Calculated properties

When the (10-10) surface of LaCuGa in P-62m (12.2 Å film) is calculated with HSE, the work function is 2.73 eV.
We ran HISS on the (10-11) surface plane of Cu3Si2 in R-3m, No. 166 (slab thickness = 9.3 Å) and found that its work function is 4.63 eV.
We ran GGA-PBEsol on the (0 1 0) surface plane of TiIrGe in Pnma, No. 62 (slab thickness = 5.9 Å) and found that its work function is 4.49 eV.
We ran r²SCAN on the (1 1 0) surface plane of Ti5Co4Cu in P4/mmm, No. 123 (slab thickness = 4.1 Å) (remark: doubtful) and found that its work function is 4.11 eV.
When the (0 1 0) surface plane of TiCo3Al2 in Cmmm, No. 65 (slab thickness = 12.2 Å) is calculated with r²SCAN, the work function is 4.59 eV.
When the (11-20) surface of Sc2SeS in R3m (7.3 Å film) is calculated with r²SCAN+rVV10, the work function is 3.32 eV.
When the (0 1 0) surface plane of ScMoB2 in Amm2, No. 38 (slab thickness = 4.9 Å) is calculated with GGA-PBEsol, the work function is 3.62 eV.
When an ultrathin sheet of Nb3Se2 in I4/mmm, No. 139 (3 monolayers) is calculated with optB88-vdW, the work function is 4.28 eV.